Simulation summary

monoclinic hafnium dioxide (P2₁/c), Ru-on-Hf substitution, charge -1, spin 1/2, about C1 symmetry, nucleus: Ru with 6 O at 1.99 to 2.23 Å, part of the defect and with the most spin by HSE06 (remark: transition-metal guests' couplings missed their lab check; the orbital term is left out, and may be large) → one third of the trace of the ¹⁰¹Ru hyperfine tensor 74.9 MHz, axial component b of the ¹⁰¹Ru hyperfine tensor (A∥ = A_iso + 2b) -29.7 MHz
wurtzite zinc(II) oxide, Ru-on-Zn substitution, charge +1, spin 5/2, about C3v symmetry, nucleus: Ru with 4 O at 2.04 to 2.05 Å, part of the defect and with the most spin by PBEsol on HSE06 geometries (remark: transition-metal guests' couplings missed their lab check; the orbital term is left out, and may be large) → one third of the trace of the ¹⁰¹Ru hyperfine tensor 48.5 MHz, axial component b of the ¹⁰¹Ru hyperfine tensor (A∥ = A_iso + 2b) -0.04 MHz